DFT results

| crystal | space group | case | method | remark | result |
|---|---|---|---|---|---|
| Bi1 Sb1 Se3 | P2<sub>1</sub>/m | - | r2SCAN+D3(BJ)-ATM | - | mean atomic volume 29.8 Å^3/atom |
| Au2 Ga1 La1 Ti1 | I-4m2 | - | HSE06 | - | lowest ω<sub>opt</sub>(Γ) (< 0 if imaginary) 71.94 cm⁻¹ |
| silicon ditelluride | Ibam | under 6 GPa pressure | LDA | without LO-TO splitting | maximum zone-center phonon frequency (no LO-TO splitting) 390 cm⁻¹ |
| Bi1 Cs1 K1 S4 Sc1 | P2/m | - | HSE06 | - | calculated energy band gap 2.57 eV |
| F1 Mn1 Te1 | P3m1 | - | r2SCAN+SOC | not the ground state | net spin moment 1.48 Bohr magnetons per atom |
| ScZrSnN | P63mc | on the lattice of ScTiSnN | optB88-vdW | - | density of states within about 0.2 eV of the Fermi energy 0.366 states/eV per atom |
| Y3GaO | Pm-3m | - | HISS | - | Poisson's ratio from the Hill-averaged bulk and shear moduli 0.260; longitudinal wave velocity of the polycrystalline aggregate 5.341 km s⁻¹; aggregate shear-wave velocity V<sub>S</sub> 3.044 km s⁻¹; Debye temperature derived from elastic moduli 367.9 K |
| O8 Sb1 V2 Y1 | I-4m2 | - | vdW-DF3-opt2 | - | m<sub>h</sub>* (harmonic average over directions) 1.456 m_e |
| Cs1 Fr2 I6 K3 | C2/m | - | r2SCAN | - | static dielectric constant 5.2 |
| ScPt2Ag | P4/mmm | - | PBEsol | - | density of states within about 0.4 eV of the Fermi energy 0.187 states/eV per atom |
| Be1 Te2 Zn1 | Pmc2<sub>1</sub> | - | r2SCAN | - | mean atomic volume 25.5 Å^3/atom |
| zirconium germanate | C222<sub>1</sub> | in the TiGeO<sub>4</sub> lattice | HSE06 | - | calculated minimum direct energy gap 6.394 eV |